RPBE on r2SCAN geometries run on initially clean Cu(111) with 4.6 S atoms added per nm², recoil ejection of S from the surface, outward normal impulse on an outermost sulfur atom bound to the surface via 3 copper neighbors, 0.66 nm² simulation cell at 0 K (remark: the same calculation in r2SCAN missed its lab check on differences between elements' cohesive energies) finished: frozen-atom removal energy (to take neutral S far away with every atom frozen) = 3.89 eV
DD-PBE0 on HSE06 geometries run on wurtzite GaN, boron-manganese pair (B_Ga–Mn_Ga), charge 0, spin 2, about C1 symmetry, nucleus: Ga with 4 N at 1.92 to 1.95 Å, 3.2 Å from the atom with the most spin finished: quadrupole coupling eQVzz/h of ⁶⁹Ga = 1.29 MHz, net spin on the atom (in its Voronoi cell) = 0.009 electrons
HSE06 on r2SCAN geometries run on I-doped ZnSe (F-43m, 6.25% of Se sites substituted, 1.4×10²¹ cm⁻³), periodically repeated neutral dopants, lattice constants fixed at the undoped r2SCAN values, no SOC (remark: not checked against measurements) finished: band velocity relative to the undoped band's (corrected for the array's band folding, at the Fermi surface) = 1.02, spectral weight kept by the unfolded band (at the Fermi surface) = 95 %, share of the band on I (at the Fermi surface) = 2.3 %, share of the band on the replaced atom before doping (at the Fermi surface) = 2.7 %
r2SCAN+rVV10//rev-vdW-DF2 run on reaction HI* → H* + I* on Ru(0001) precovered with 1.3 PhEt per nm², 1.59 nm² cell, PhEt: ethylbenzene (remark: the same calculation in rev-vdW-DF2 missed its lab check on clean surfaces' barriers; the clean surface's value is doubtful; the clean surface's cell may differ in width) finished: energy of the transition state less that on the clean surface, both relative to the gas = 0.20 eV
optB88-vdW//rev-vdW-DF2 run on reaction TaH3Cp2(g) + 3 SiH2Cl2(g) → TaSi2(s) + SiCl2(g) + 5 C2H2(g) + 5/2 H2(g) + 4 HCl(g) (remark: this method missed its lab check, putting depositions too far uphill) finished: electronic reaction energy = 14.62 eV, reaction free energy with each gas at 1 bar (200 °C) = 7.97 eV, reaction free energy with each gas at 1 bar (300 °C) = 6.72 eV, reaction free energy with each gas at 1 bar (400 °C) = 5.47 eV
rev-vdW-DF2//r2SCAN+rVV10 run on amorphous HfO2 with 6.7 OH/nm², reaction O-H* + TaCl5 → O-TaCl4* + HCl (first ligand exchange), periodic surface cell, 1.19 nm² (remark: r2SCAN+rVV10 missed its lab check on barriers; a higher saddle may lie on the way; one patch of a glass that a learned potential made; the saddle covers only a later part of the step; the saddle may be that of another motion) finished: activation barrier (from an intermediate) = 0.52 eV, transition-state energy (relative to the separated reactants) = -1.51 eV, overall barrier (largest rise from any state to a later one, desorption included) = 0.52 eV
LDA run on AbbA–CaaC–AccA–CaaC-stacked 4L GaSe, site letters run upward through the stack, cations lowercase and anions uppercase (remark: not checked against measurements) finished: valence band maximum relative to the vacuum above = -5.343 eV, conduction band minimum relative to the vacuum above = -4.129 eV
HSE06 on r2SCAN geometries run on a-InGaO (In:Ga = 3:1), O atom (bonded to 3 In; 3.84 Å from the defect) at an O vacancy with one H 3.2 Å away (charge -1; as H on metal; the missing O was bonded to 4 In; the metals nearest to the vacant site are In at 1.8 Å, In at 1.8 Å, In at 2.4 Å, In at 3.8 Å and In at 3.8 Å) (remark: such values missed their lab check; a learned potential made the glass; metals trap two of the electrons, and in HSE06 such forms are almost never as stable as charge +1) finished: quadrupole coupling C_Q of ¹⁷O = 4.82 MHz
RPBE on rescaled r2SCAN geometries run on Mo2N (space group #141), free-standing (100) nanofilm (thickness 0.85 nm), 4-layer slab at 300 K, current in the [001] direction (remark: not checked against measurements) finished: ballistic conductance per width = 4.59 G₀/nm, ballistic conductance per cross-sectional area = 0.415 ×10¹⁵ S/m², ratio to the bulk's ballistic conductance per area = 0.481, ratio to the bulk's conductivity (at the same constant relaxation time) = 0.276
HSE06 (relaxed in HSE06) run on interstitial H in amorphous In2O3 (in cells of 150 atoms) (remark: a learned potential made the glass; not checked against measurements; leaves out levels buried in the valence band; some of its traps are shallow in r2SCAN, and may ionise in a larger cell) finished: standard deviation over sites of the filled Kohn-Sham defect level (charge -1, as a hydroxyl beside two trapped electrons) = 0.22 eV
HSE06-D3(BJ)//r2SCAN+rVV10 run on (10-10)-oriented β-Si3N4 covered by NH2 and NH species at respective areal densities of 4.5 and 4.5 per nm², etch step (*N)SiF3 + HF(g) → *NH + SiF4(g) (HF breaking the last Si-N back bond; once the site has reacted with 2 HF; the site also has a dative bond to *NH2), supercell cross-section 1.32 nm² (remark: not checked against measurements) finished: adsorption energy before reaction (negative if bound) = -0.75 eV, reaction energy (from the separated reactants to the separated products) = -0.24 eV, reaction energy (from the separated reactants to the adsorbed products, before desorption) = -1.30 eV, desorption energy of the gaseous product = 1.06 eV
HSE06 ΔSCF on r2SCAN geometries run on a-InZnO (In:Zn = 2:1), Zn atom (with a share of the trapped electrons; neighbours O at 1.90, 2.07 and 2.13 Å; nearest metal In at 2.56 Å; 3.78 Å from the defect) at interstitial H (charge -1; as a hydroxyl; nearest metals Zn at 2.5 Å, Zn at 2.7 Å, In at 2.7 Å, In at 3.0 Å and In at 3.0 Å) (remark: not checked against measurements; a learned potential made the glass; the structure isn't a minimum in HSE06; it may ionize in a larger cell; metals trap two of the electrons, and in HSE06 such forms are almost never as stable as charge +1; includes a lasting rearrangement of the glass; without the cell's charged background, about 0.2 eV higher per unit of positive charge) finished: core-level Zn 2p binding-energy shift (relative to its element's mean in the defect-free film) = -0.11 eV